First-principles data

formula & space group & system & method & remark & result & experiment \\
\hline
Li$_{2}$TaAsO$_{6}$ & R3 & - & DFT (PBE) & - & m$_{h}$* (harmonic average over directions) 2.242 m0 & - \\
B$_{5}$NP$_{4}$ & R3m & - & DFT (PBE) & - & m$_{h}$* (harmonic average over directions) 0.337 m0 & - \\
beta-Li$_{3}$PO$_{4}$ & - & uniaxial [001] strain of +0.8% & DFT (PBEsol) & - & m$_{h}$* (harmonic average over directions) 3.255 m0 & - \\
ScCu$_{3}$In$_{2}$O$_{6}$ & C2/m & - & WC & doubtful & m$_{h}$* (harmonic average over directions) 2.997 m0 & - \\
GeSi$_{7}$ & Amm2 & biaxially strained by +1% in the (100) plane & DFT-LDA & - & m$_{h}$* (harmonic average over directions) 0.203 m0; ΔE vs. the undeformed cell 2.675 meV atom⁻¹; mean biaxial stress (tension positive) 2.106 GPa & - \\
Bi2Sb2S3Te3 & R3m & +3% biaxial strain in the (001) plane & r2SCAN+D3(BJ) & - & m$_{h}$* (harmonic average over directions) 0.216 m0 & - \\
MgSeO4 & Cmcm & on the lattice of MgSO4 & DFT (PBEsol) & - & m$_{h}$* (harmonic average over directions) 1.675 m0 & - \\
Y$_{2}$Sc$_{3}$AlN$_{6}$ & Cm & - & DFT (r2SCAN) & - & m$_{h}$* (harmonic average over directions) 0.517 m0 & - \\
cubic K$_{2}$SnBr$_{6}$ & Fm-3m & - & DFT (PBE) & doubtful & m$_{h}$* (harmonic average over directions) 1.236 m0 & - \\
HfTiO4 & Pmmm & - & rSCAN & - & m$_{h}$* (harmonic average over directions) 2.142 m0 & - \\
MgZnO2 & C2/m & on the lattice of MgMnO2 & DFT (r2SCAN) & - & m$_{h}$* (harmonic average over directions) 1.182 m0 & - \\
BiSbTe$_{3}$ & - & two-dimensional crystal & DFT (PBEsol) & - & m$_{h}$* (harmonic average over directions) 0.751 m0 & - \\
YScInN$_{3}$ & P3m1 & - & DFT (PBEsol) & doubtful & m$_{h}$* (harmonic average over directions) 0.427 m0 & - \\
Pb$_{3}$ZrSn$_{2}$O$_{9}$ & Amm2 & - & DFT (PBEsol) & - & m$_{h}$* (harmonic average over directions) 0.987 m0 & - \\
KNbO3 & Pm-3m & on the lattice of RbNbO3 & vdW-DF-C09 & doubtful & m$_{h}$* (harmonic average over directions) 1.458 m0 & - \\
Ge$_{3}$Si$_{7}$ & Imm2 & biaxially strained by +0.8% in the (001) plane & DFT (PBEsol) & doubtful: the gap is so narrow that the bands may be inverted & m$_{h}$* (harmonic average over directions) 0.185 m0 & - \\
NaCl-type LiI & - & - & DFT (r2SCAN) & - & m$_{h}$* (harmonic average over directions) 0.825 m0; melting temperature 553.7 K & melting point 469 °C, or 742 K (cubic) \\
SnSi4Ge5 & I-4 & - & DFT (PBEsol) & - & m$_{h}$* (harmonic average over directions) 0.120 m0 & - \\
MgO & Fm-3m & biaxially strained by -2.4% in the (001) plane & DFT (PBE) & - & m$_{h}$* (harmonic average over directions) 0.913 m0; ΔE vs. the undeformed cell 11.90 meV atom⁻¹; mean biaxial stress (tension positive) -8.575 GPa & - \\
Mo$_{2}$SeTe$_{3}$ & Imm2 & - & DFT (PBE) & doubtful & m$_{h}$* (harmonic average over directions) 1.324 m0 & - \\
CuCoTiO$_{4}$ & Imma & - & vdW-DF-C09 & doubtful & m$_{h}$* (harmonic average over directions) 4.648 m0 & - \\
SnCSi2O8 & Imm2 & at 5 GPa & DFT (PBEsol) & - & m$_{h}$* (harmonic average over directions) 2.074 m0 & - \\
NaLiSe & F-43m & biaxially strained by -0.75% in the (001) plane & GLLB-SC & - & m$_{h}$* (harmonic average over directions) 0.899 m0 & - \\
MnTi$_{2}$SnO$_{6}$ & R3 & - & DFT (PBE) & - & m$_{h}$* (harmonic average over directions) 1.686 m0; maximum spin magnetic moment on a single atom 4.384 Bohr magnetons & - \\